[HSE06] La2Ir3NiP4 (space group P-4m2), neutral P vacancy (site 1 of 3), 40-atom cell, from the pure elements (remark: doubtful: it includes the strain energy of another functional's geometry): E_form = 2.56 eV
[PET-OMat-S (machine-learned potential)] NiZn6 intermetallic (space group Cmcm), neutral Zn vacancy (next to 2 Ni and 7 Zn), in the nickel-rich limit, using a cell of 28 atoms: E_form = 0.97 eV
[MACE-MPA-0 (machine-learned potential)] calcium titanate (space group R-3), neutral O vacancy, 40-atom cell, chemical potentials of the pure elements: E_form = 5.39 eV
[LDA] indium gallium arsenide (In5Ga3As8) (space group Pm), neutral Ga vacancy (site 1 of 3), 32-atom cell, chemical potentials of the pure elements (remark: doubtful: it includes the strain energy of another functional's geometry): E_form = 3.29 eV